First-principles data

* free-standing brookite TiO2(210) slab with 4 cation layers, indices for (a, b, c) = (9.2, 5.4, 5.1) Å, 4 H2O(ads) per 73 Å² on each side: one-shot HSE06 on r²SCAN+rVV10 orbitals and geometries (remark: not checked against measurements; these methods wrongly put other TiO2 phases below rutile) energy relative to bulk rutile (P42/mnm) and isolated H2O at 0 K -62.5 meV per cation, ΔE_bulk of the parent crystal vs. rutile (P42/mnm) -42.7 meV per cation